{"compound": "HoP2Rh2", "space_group": "I4/mmm", "method": "the RPA on the rivals' mixture (on r²SCAN's orbitals)", "energy above the rivals' mixture by the RPA [meV per atom]": 46}
{"compound": "N3Sc2Ti2", "space_group": "R-3m", "method": "the RPA on the rivals' mixture (on r²SCAN's orbitals)", "energy above the rivals' mixture by the RPA [meV per atom]": 61}
{"compound": "Be2MgTe3", "space_group": "Cmc21", "method": "the RPA on the rivals' mixture (on r²SCAN's orbitals)", "energy above the rivals' mixture by the RPA [meV per atom]": 36}
{"compound": "V3Ru2Au2", "space_group": "I4/mmm", "method": "the RPA on the rivals' mixture (on r²SCAN's orbitals)", "energy above the rivals' mixture by the RPA [meV per atom]": 91}
{"compound": "CNTh", "space_group": "C2/m", "method": "the RPA on the rivals' mixture (on r²SCAN's orbitals)", "energy above the rivals' mixture by the RPA [meV per atom]": 16}
{"compound": "GaPt2Zn", "space_group": "P4/mmm", "method": "the RPA on the rivals' mixture (on r²SCAN's orbitals)", "energy above the rivals' mixture by the RPA [meV per atom]": 26}